Relaxed structures from a DFT study of these cases:
- Co in place of one Cu atom in the top plane of the Cu(111) surface
- Co in place of one Cu atom 2.1 Å below the Cu(111) surface
- Co in place of one Cu atom 4.1 Å below the Cu(111) surface

They can include metastable forms, forms that only their symmetry keeps from distorting, and reference structures, such as a clean host or a free molecule. Many lattices were held, and may come from another functional. Learned potentials proposed many of the starting structures, and made any amorphous part.

A slab (1 Co and 53 Cu atoms, net moment 1.7 μB), relaxed in rev-vdW-DF2 with the first 18 atoms held:
54
Lattice="7.6515 0 0 -3.8258 6.6264 0 0 0 23.9" pbc="T T F"
Cu 0 0 5.5
Cu 2.55 0 5.5
Cu 5.101 0 5.5
Cu -1.275 2.209 5.5
Cu 1.275 2.209 5.5
Cu 3.826 2.209 5.5
Cu -2.55 4.418 5.5
Cu 0 4.418 5.5
Cu 2.55 4.418 5.5
Cu 0 1.472 7.583
Cu 2.551 1.472 7.583
Cu 5.101 1.472 7.583
Cu -1.275 3.681 7.583
Cu 1.275 3.681 7.583
Cu 3.826 3.681 7.583
Cu -2.551 5.89 7.583
Cu 0 5.89 7.583
Cu 2.55 5.89 7.583
Cu 1.276 0.736 9.669
Cu 3.825 0.737 9.672
Cu 6.377 0.737 9.672
Cu 0 2.944 9.672
Cu 2.551 2.943 9.672
Cu 5.101 2.944 9.674
Cu -1.276 5.153 9.672
Cu 1.275 5.153 9.669
Cu 3.827 5.153 9.672
Cu 0.003 0.001 11.759
Cu 2.551 0.001 11.759
Cu 5.101 0.001 11.755
Cu -1.274 2.209 11.765
Cu 1.277 2.207 11.759
Cu 3.827 2.208 11.765
Cu -2.549 4.417 11.765
Cu 0 4.417 11.755
Cu 2.552 4.416 11.755
Cu 1.278 3.682 13.839
Cu 0.003 5.89 13.839
Cu 2.553 5.89 13.839
Cu 0.002 1.473 13.855
Cu 2.554 1.473 13.855
Cu 5.103 1.473 13.852
Cu -1.274 3.68 13.852
Cu 3.829 3.68 13.853
Cu -2.547 5.89 13.855
Co 1.28 5.154 15.838
Cu 1.28 0.737 15.917
Cu 3.836 0.724 15.917
Cu 6.374 0.725 15.917
Cu 5.104 2.945 15.913
Cu 0.011 2.958 15.917
Cu 2.547 2.957 15.917
Cu -1.257 5.154 15.917
Cu 3.817 5.154 15.917

A slab (1 Co and 53 Cu atoms, net moment 1.5 μB), relaxed in rev-vdW-DF2 with the first 18 atoms held:
54
Lattice="7.6515 0 0 -3.8258 6.6264 0 0 0 23.9" pbc="T T F"
Cu 0 0 5.5
Cu 2.55 0 5.5
Cu 5.101 0 5.5
Cu -1.275 2.209 5.5
Cu 1.275 2.209 5.5
Cu 3.826 2.209 5.5
Cu -2.55 4.418 5.5
Cu 0 4.418 5.5
Cu 2.55 4.418 5.5
Cu 0 1.472 7.583
Cu 2.551 1.472 7.583
Cu 5.101 1.472 7.583
Cu -1.275 3.681 7.583
Cu 1.275 3.681 7.583
Cu 3.826 3.681 7.583
Cu -2.551 5.89 7.583
Cu 0 5.89 7.583
Cu 2.55 5.89 7.583
Cu 1.277 0.735 9.672
Cu 3.825 0.735 9.672
Cu 6.374 0.735 9.672
Cu 0 2.947 9.672
Cu 2.55 2.944 9.669
Cu 5.101 2.945 9.669
Cu -1.274 5.154 9.672
Cu 1.274 5.154 9.672
Cu 3.826 5.153 9.67
Cu 1.276 2.209 11.755
Cu 3.825 2.209 11.755
Cu 6.375 2.21 11.755
Cu 0 4.426 11.768
Cu 2.551 4.416 11.755
Cu 5.1 4.416 11.755
Cu -1.267 6.622 11.767
Cu 1.267 6.622 11.767
Cu 3.826 6.625 11.755
Cu 0 1.472 13.836
Cu 2.554 1.465 13.836
Cu 5.097 1.465 13.836
Cu -1.272 3.686 13.837
Cu 1.271 3.686 13.837
Cu 3.826 3.68 13.837
Cu -2.543 5.889 13.836
Cu 2.543 5.889 13.836
Co 0 5.889 13.85
Cu 1.271 0.738 15.895
Cu 3.826 0.73 15.881
Cu 6.381 0.738 15.895
Cu 0 2.938 15.895
Cu 2.553 2.945 15.896
Cu 5.098 2.945 15.896
Cu 3.826 5.15 15.897
Cu -1.271 5.154 15.881
Cu 1.27 5.154 15.881

A slab (1 Co and 53 Cu atoms, net moment 1.4 μB), relaxed in rev-vdW-DF2 with the first 18 atoms held:
54
Lattice="7.6515 0 0 -3.8258 6.6264 0 0 0 23.9" pbc="T T F"
Cu 0 0 5.5
Cu 2.55 0 5.5
Cu 5.101 0 5.5
Cu -1.275 2.209 5.5
Cu 1.275 2.209 5.5
Cu 3.826 2.209 5.5
Cu -2.55 4.418 5.5
Cu 0 4.418 5.5
Cu 2.55 4.418 5.5
Cu 0 1.472 7.583
Cu 2.551 1.472 7.583
Cu 5.101 1.472 7.583
Cu -1.275 3.681 7.583
Cu 1.275 3.681 7.583
Cu 3.826 3.681 7.583
Cu -2.551 5.89 7.583
Cu 0 5.89 7.583
Cu 2.55 5.89 7.583
Cu 1.276 0.737 9.667
Cu 3.825 0.736 9.665
Cu 6.375 0.737 9.667
Cu 2.55 2.945 9.665
Cu 5.101 2.945 9.665
Cu 0 2.955 9.676
Cu -1.267 5.149 9.676
Cu 1.267 5.149 9.676
Cu 3.825 5.152 9.667
Cu 0 0 11.747
Cu -1.271 2.219 11.746
Cu 1.27 2.219 11.746
Cu 3.825 2.208 11.741
Cu -2.539 4.416 11.746
Cu 2.539 4.416 11.746
Cu -1.269 6.616 11.746
Cu 1.268 6.617 11.746
Co 0 4.417 11.756
Cu 0 1.472 13.829
Cu 2.55 1.472 13.825
Cu 5.101 1.472 13.825
Cu -1.268 3.685 13.823
Cu 1.267 3.685 13.823
Cu 3.825 3.68 13.825
Cu -2.55 5.889 13.829
Cu -0.001 5.881 13.823
Cu 2.55 5.889 13.829
Cu 1.275 0.736 15.889
Cu 3.825 0.734 15.883
Cu 6.376 0.736 15.889
Cu 0 2.945 15.892
Cu 2.549 2.945 15.883
Cu 5.102 2.945 15.883
Cu -1.275 5.153 15.892
Cu 1.274 5.153 15.892
Cu 3.825 5.153 15.889
